DFT results

PET-OMAD-S (machine-learned potential) run on NbNiRu2 (space group P4/mmm, tetragonal), Ta-for-Nb substitution (Ta_Nb), 1-in-8 replacement finished: substitution energy E_sub = -0.27 eV
WC run on α-BiFeO3, Re-for-Fe substitution (Re_Fe), 1-in-8 replacement (remark: doubtful: the moment doesn't fit the electron count, so bands are partly filled on this k-mesh) finished: computed largest eigenvalue gap in the neighborhood of the Fermi level = 0.455 eV, computed E_LUMO − E_HOMO = 0.000 eV
hybrid DFT (HSE06) run on AsMn2V (space group Fm-3m, cubic) (remark: doubtful) finished: computed band gap = 0.36 eV
HLE16 run on Li4Ca2MgSi2N6 (space group C2/m), Pb substituting for Li, 1 in 12 finished: net spin magnetisation per cell = 1.001 μ_B, maximum local spin moment = 0.269 μ_B
r2SCAN+SOC run on Ge3Ir4La2Ni (space group P-4m2, tetragonal), Au-for-Ir substitution (Au_Ir) (site 1 of 3), 1-in-12 replacement (remark: doubtful: it includes the strain energy of another functional's geometry) finished: substitution energy E_sub = 1.03 eV
MS1 run on CaMgYZn (space group F-43m, cubic) finished: computed band gap = 0.00 eV
DFT (r2SCAN) run on ordered In0.6Ga0.4P0.4As0.6 (space group Cm, monoclinic) finished: volume per atom = 25.0 A^3/atom
hybrid DFT (HSE06) run on Ag7Cu3 (space group P4/mmm), (110) surface, 8.1 Å film (remark: doubtful: it includes the strain energy of another functional's geometry) finished: surface energy σ = 0.93 J m⁻²
hybrid DFT (HSE06) run on GeSiC3 (space group R-3m) finished: computed largest eigenvalue gap in the neighborhood of the Fermi level = 0.789 eV, computed E_LUMO − E_HOMO = 0.789 eV
optB86b-vdW run on Cl2Sn (space group C2/m, monoclinic), neutral Sn vacancy (V_Sn) (5-fold site), Cl-rich limit, 27-atom supercell (remark: doubtful: it includes the strain energy of another functional's geometry) finished: formation enthalpy = -1.80 eV
DFT (PBEsol) run on N3Y4 (100) (space group I4/mmm, tetragonal), 12.2 Å thin film finished: computed band gap = 0.00 eV
HISS run on V3W5 (space group P4/mmm), (110) surface, 4.4 Å film finished: computed band gap = 0.00 eV
hybrid DFT (HSE06) run on GaIn3La3 (space group P-1, triclinic), neutral La vacancy (V_La) (8-fold site), 28-atom simulation cell finished: density of states N(E) averaged over approximately EF ± 0.4 eV = 0.651 states/eV per atom
DFT (r2SCAN) run on I2NbSe2, neutral Se vacancy (V_Se) (site 1 of 2) in a sheet, 30-atom supercell, referenced to the pure elements finished: formation enthalpy = 0.46 eV
DFT (r2SCAN) run on Ir3Si (space group I4/mcm, tetragonal), Ru-for-Si substitution (Ru_Si), 1-in-8 replacement finished: density of states N(E) averaged over approximately EF ± 0.4 eV = 0.580 states/eV per atom, spin polarisation near the Fermi level = -2.62 %, net spin magnetisation per cell = 1.027 μ_B, maximum local spin moment = 0.673 μ_B
hybrid DFT (HSE06) run on ordered Sn0.375Ge0.625Se0.375Te0.625 (space group Pm, monoclinic), neutral Se antisite on the Sn site (Se_Sn) (site 2 of 3), 32-atom simulation cell finished: computed E_LUMO − E_HOMO = 0.000 eV